Calculated properties

the 180° domain wall on (010) in polar orthorhombic (Pca21) Hf0.889La0.056Ta0.056O2, with the tetragonal pattern kept and the polar layers in register, one random arrangement of 216 sites | HSE06 on r²SCAN+rVV10 geometries (remark: not checked against measurements) | mean barrier for the wall to move one step, held flat (with oxygen staying in its cation tetrahedron) 79 mJ/m²